Calculated properties

* N substituting for O together with added H near the amorphous SiO2/amorphous InGaZnO4 interface (structural model 2), a-InGaZnO4 side of interface 1, d = 1.5 Å: HSE06 (remark: one site in one model; a metastable level; the glass itself may hold the carrier; the passivant doesn't stay bonded at the defect; this method missed its lab check) transition level above valence band of amorphous InGaZnO4 (+1/0) 0.47 eV
* a Ga vacancy with added H near the interface of amorphous Al2O3 on amorphous InGaZnO4, 2.2 Å into the amorphous InGaZnO4 from interface 1: TASK (remark: one site in one model; a metastable level in HSE06; the glass itself may hold the carrier; the passivant doesn't stay bonded at the defect; includes a wider rearrangement of the stack; an unsure charge correction; its depth differs with its charge; the same calculation in HSE06 missed its lab check) transition level above valence band of amorphous InGaZnO4 (-1/-2) 0.43 eV